DFT results

Within DFT (r2SCAN), PdAuNi2Sn8 (space group I4/mmm) is found to have a mean density of states in a window of roughly ±0.4 eV centred on EF of 0.395 states/eV per atom, a maximum zone-centre phonon frequency ω_max of the modelled cell of 172.8 cm⁻¹ and an E_mix (ref. PdNiSn4 and AuNiSn4, both P4/mmm) of 0.767 meV atom⁻¹.

CuAgHgGeSe3Te (space group P1) was studied in DFT (PBEsol), where its mean density of states in a window of roughly ±0.4 eV centred on EF equals 0.155 states/eV per atom, its maximum zone-centre phonon frequency ω_max of the modelled cell equals 249.7 cm⁻¹ and its E_mix (ref. Ag2HgGeSe3Te and Cu2HgGeSe3Te, both Cm) equals -1.171 meV atom⁻¹.

Sc3GaN (space group Pm-3m) was studied in DFT (r2SCAN), where its mean density of states in a window of roughly ±0.4 eV centred on EF equals 0.427 states/eV per atom.

Within BLYP, Cr2FeIr9 (space group P-3m1) is found to have a mean density of states in a window of roughly ±0.4 eV centred on EF of 0.954 states/eV per atom, a spin polarisation in the vicinity of the Fermi level of 20.86 % and a highest spin magnetic moment among all atomic sites of 2.453 μ_B.

SnPb2GeSe8 (space group P2/m) was studied in MS0, where its mean density of states in a window of roughly ±0.4 eV centred on EF equals 0.380 states/eV per atom.

Mg4PtAu3Ga2 (space group C2) was studied in rev-vdW-DF2, where its mean density of states in a window of roughly ±0.4 eV centred on EF equals 0.331 states/eV per atom.

Within r2SCAN+SOC, HfZr3Ti2N6 (space group P-3m1) is found to have a mean density of states in a window of roughly ±0.4 eV centred on EF of 0.360 states/eV per atom.

Within DFT-LDA, Hf2Ti3ZrN6 (space group P-3m1) is found to have a mean density of states in a window of roughly ±0.4 eV centred on EF of 0.393 states/eV per atom.